First-principles data

The (100) surface of Co2PtNi8 (C2/m) (12.3 Å film) was studied in PBEsol, where its E_vac − E_F equals 4.60 eV.